Computed values

InGaZnO₄ (IGZO) (#10), Au on the Ga site (Au_Ga), ordered rows of gallium and zinc, defect charge 0 | r2SCAN (remark: such values missed their lab check, which had only other elements) | initial-state Zn 2p binding-energy shift from the perfect crystal (mean over 2 atoms 3.1 Å from the defect's centre, the lower in value of 2 sorts there): 0.05 eV | initial-state Zn 2p binding-energy shift from the perfect crystal (mean over 2 atoms 3.1 Å from the defect's centre, the higher in value of 2 sorts there): 0.12 eV | initial-state Ga 2p binding-energy shift from the perfect crystal (one atom 3.2 Å from the defect's centre): -0.04 eV | initial-state Ga 2p binding-energy shift from the perfect crystal (mean over 2 atoms 3.5 Å from the defect's centre): -0.08 eV | initial-state In 3d binding-energy shift from the perfect crystal (mean over 2 atoms 3.6 Å from the defect's centre): 0.04 eV | initial-state Zn 2p binding-energy shift from the perfect crystal (one atom 3.7 Å from the defect's centre): -0.22 eV
wurtzite ZnO (P63mc), Li on Zn's site, charge -1 | r2SCAN (remark: such values missed their lab check, which had only other elements) | initial-state Zn 2p binding-energy shift from the perfect crystal (mean over 2 atoms 3.1 Å from the defect's centre): -0.51 eV | initial-state Zn 2p binding-energy shift from the perfect crystal (mean over 10 atoms 3.2 Å from the defect's centre): -0.49 eV